Calculated properties

1. amorphous AlN, one He atom, at one cell's lowest site, centred 2.1 Å from the nearest atom of the undisturbed glass, closest contact He to Al 2.53 Å, at rest: r²SCAN+rVV10 (remark: a learned potential made the glass; bonds of the glass change) He Bader charge -0.05 e, max. atomic displ. (host atoms) 0.53 Å, energy cost of deforming the glass 0.06 eV